Computed values

crystal; symmetry; theory; static refractive index n(0); clamped-ion dielectric permittivity ε(∞); optical constant n at 589 nm; zero-frequency electronic birefringence Δn(0); birefringence at a wavelength of 589 nm; Abbe number
Cl1 Cs4 F2 H1; P2/m; r²SCAN+rVV10 shifted to the HSE06 gap; 1.60; 2.55; 1.62; 0.011; 0.012; 36